Computed values

Formula & Symmetry & System & Functional & Result \\
\hline
SrSbS₂F & P2₁/m & - & DFT-HSE06 & computed electronic band gap 0.78 eV \\
melilite-type ZnSr₂Si₂O₇ & - & - & DFT-r2SCAN & net spin moment 0.00 Bohr magnetons per atom \\
monoclinic RbTaO3 & C2/m & gap: G0W0 & the Bethe-Salpeter equation (on r²SCAN's bands) & Bethe-Salpeter binding energy Eb of the first singlet exciton 1.293 eV; splitting between the lowest singlet and the lowest bright exciton 419 meV; E(first non-dark singlet) − E(S1) 224 meV; total oscillator strength per unit volume of the lowest-energy bright exciton 0.58 per nm³; lowest bright exciton oscillator strength for optimally polarised light 1.7 per nm³; energy of the lowest singlet exciton relative to the lowest triplet 135.7 meV \\
K₂SeBr₆ & Fm3̄m & - & DFT-r2SCAN & formation enthalpy -1.01 eV per atom \\
NdPd2As2 & I4/mmm & - & r²SCAN+rVV10 & signed spin polarisation of the current (majority +, minority −) 0.0 %; r.m.s. velocity on the Fermi surface 6.90 10⁵ m/s; smallest principal plasma frequency 4.12 eV; ρλ product 17.9 10⁻¹⁶ Ω m²; (ρλ)_min (best transport axis) 14.0 10⁻¹⁶ Ω m²; ρλ along the worst axis 20.8 10⁻¹⁶ Ω m² \\
Li3Sc(BO3)2 & P21/c & - & DFT-r2SCAN & net spin moment 0.00 Bohr magnetons per atom \\
ZrSiS & P4/nmm & - & phonons alone in r²SCAN, at 300 K & electronic mean free path ℓ at room temperature calculated with r²SCAN 26.7 nm \\
La2CuSi3 & P-6m2 & - & linear response in PBEsol & λe-ph 0.47 \\
SrNi2Ge & R-3m & - & DFT-PBEsol & room-temperature resistivity 11.1 μΩ-cm \\
ZnCs₂F₄ & Pnma & - & DFT-r2SCAN & average volume per atom 21.6 Å^3/atom \\
AuBr & P42/ncm & - & vdW-DF-cx & net spin moment 0.00 Bohr magnetons per atom \\
SnCdK₂S₄ & I4̄ & - & a fit to the RPA's screening (on r²SCAN's bands) & screening parameter 1.18 Å⁻¹ \\